| Compound | Space group | Method | Remark | Result |
|---|---|---|---|---|
| La2AgTiO6 | P2_1/c, #14 | HSE06 | - | ΔHf -2.72 eV atom⁻¹ |
| CsV3Se3 | P2_1/m, #11 | r2SCAN+D4 | the magnetic order is undecided | net spin moment 0.33 Bohr magnetons per atom |